Calculated properties

Q: What does r²SCAN give for MnVSe<sub>2</sub> in R-3m, No. 166?
A: The largest atomic moment is 4.37 μB, the magnetisation is 0.00 T and the lead of parallel spins over the best other order is -58 meV per magnetic atom.

Q: What does r2SCAN+U give for MnCrVO6 in P42nm (remark: the magnetic order is undecided)?
A: The largest atomic moment is 2.57 μB, the magnetisation is 0.00 T and the lead of parallel spins over the best other order is -1 meV per magnetic atom.

Q: What does GGA-PBE give for KFeRuO<sub>4</sub> in I-4, No. 82?
A: The largest atomic moment is 2.89 μB, the magnetisation is 0.09 T and the size of the spin polarisation at Fermi level is 32 %.

Q: What does r²SCAN give for Li<sub>4</sub>MnOCl<sub>4</sub> in P3m1, No. 156?
A: The largest atomic moment is 4.04 μB, the magnetisation is 0.00 T and the lead of parallel spins over the best other order is -115 meV per magnetic atom.

Q: What does r²SCAN give for Co<sub>4</sub>NiPd in Amm2, No. 38?
A: The largest atomic moment is 2.00 μB, the magnetisation is 1.42 T, the size of the spin polarisation at Fermi level is 54 % and the lead of parallel spins over the best other order is 162 meV per magnetic atom.

Q: What does r²SCAN give for tetragonal uranium disilicide (remark: the magnetic order is undecided)?
A: The largest atomic moment is 2.15 μB, the magnetisation is 0.00 T, the size of the spin polarisation at Fermi level is 0.0 % and the lead of parallel spins over the best other order is -2 meV per magnetic atom.

Task: estimate the r2SCAN+U result for CrVO<sub>3</sub>F in P2<sub>1</sub>, No. 4.
Answer: largest atomic moment 2.35 μB, magnetisation 0.77 T and lead of parallel spins over the best other order 10.9 meV per magnetic atom

Q: What does r2SCAN+U give for NiScF<sub>6</sub> in R-3, No. 148?
A: The largest atomic moment is 2.27 μB, the magnetisation is 0.00 T and the lead of parallel spins over the best other order is -3 meV per magnetic atom.

Q: What does r2SCAN+U+rVV10 give for trigonal Ca₂Mn₂AsBr₅ in P-3m1?
A: The largest atomic moment is 4.25 μB, the magnetisation is 0.00 T and the lead of parallel spins over the best other order is -227 meV per magnetic atom.

Q: What does r2SCAN+U give for Co<sub>3</sub>RuO<sub>6</sub> in R3, No. 146?
A: The largest atomic moment is 2.47 μB and the lead of parallel spins over the best other order is -153 meV per magnetic atom.

Task: estimate the r2SCAN+rVV10 result for Fe(OH)Cl<sub>2</sub>·H<sub>2</sub>O in P1, No. 1.
Answer: largest atomic moment 3.82 μB, magnetisation 0.00 T and lead of parallel spins over the best other order -44 meV per magnetic atom

Task: estimate the r²SCAN result for Ce<sub>2</sub>Rh<sub>2</sub>In in P4/mbm, No. 127.
Answer: largest atomic moment 0.22 μB, magnetisation 0.05 T, size of the spin polarisation at Fermi level 22 % and lead of parallel spins over the best other order 0.0 meV per magnetic atom

Task: estimate the r2SCAN+U result for CoFeSiO<sub>4</sub> in Imma, No. 74.
Answer: largest atomic moment 3.50 μB, magnetisation 1.18 T and lead of parallel spins over the best other order 1 meV per magnetic atom

Q: What does r2SCAN+rVV10 give for OsSBr9 in P1?
A: The largest atomic moment is 1.58 μB, the magnetisation is 0.00 T and the lead of parallel spins over the best other order is -27 meV per magnetic atom.

Task: estimate the r2SCAN+U result for NiAuF<sub>6</sub> in P-1, No. 2.
Answer: largest atomic moment 1.66 μB, magnetisation 0.12 T and lead of parallel spins over the best other order 4 meV per magnetic atom

Task: estimate the r2SCAN+rVV10 result for Li<sub>4</sub>Eu<sub>3</sub>Sb<sub>4</sub> in Immm, No. 71.
Answer: largest atomic moment 6.86 μB, magnetisation 0.90 T, size of the spin polarisation at Fermi level 82 % and lead of parallel spins over the best other order 5 meV per magnetic atom

Task: estimate the r2SCAN+U result for Y<sub>2</sub>MnFeO<sub>6</sub> in P2<sub>1</sub>/c, No. 14.
Answer: largest atomic moment 3.89 μB, magnetisation 0.00 T and lead of parallel spins over the best other order -79.8 meV per magnetic atom

Task: estimate the r²SCAN result for Cs2NaCeF6 in Fm-3m.
Answer: largest atomic moment 0.93 μB, magnetisation 0.06 T and lead of parallel spins over the best other order 0.0 meV per magnetic atom

Q: What does GGA-PBE give for Fe<sub>3</sub>B<sub>2</sub> in Pnma, No. 62?
A: The largest atomic moment is 1.95 μB, the magnetisation is 1.13 T, the size of the spin polarisation at Fermi level is 25 % and the lead of parallel spins over the best other order is 38 meV per magnetic atom.

Q: What does r²SCAN give for Rb2PuO4 in I4/mmm?
A: The largest atomic moment is 1.90 μB and the magnetisation is 0.00 T.

Q: What does r2SCAN+U give for Na<sub>2</sub>Ni<sub>2</sub>TeO<sub>6</sub> in Pnma, No. 62?
A: The largest atomic moment is 1.68 μB, the magnetisation is 0.00 T and the lead of parallel spins over the best other order is -4 meV per magnetic atom.

Task: estimate the r²SCAN result for LiMnIrSb in F-43m, No. 216.
Answer: largest atomic moment 3.93 μB, magnetisation 0.76 T and size of the spin polarisation at Fermi level 95 %

Task: estimate the r²SCAN result for Ba<sub>2</sub>Zr<sub>2</sub>Fe<sub>2</sub>As<sub>4</sub>O in I4/mmm, No. 139.
Answer: largest atomic moment 2.95 μB, magnetisation 0.00 T, size of the spin polarisation at Fermi level 0.0 % and lead of parallel spins over the best other order -280 meV per magnetic atom

Task: estimate the r²SCAN result for LiFeF<sub>3</sub> in Cmc2<sub>1</sub>, No. 36.
Answer: largest atomic moment 3.38 μB, magnetisation 0.00 T and lead of parallel spins over the best other order -18 meV per magnetic atom